tetragonal Y2PdGa (P4/mmm)
functional: DFT-HSE06
remark: doubtful: it includes the strain energy of another functional's geometry
heat of formation: -0.85 eV atom⁻¹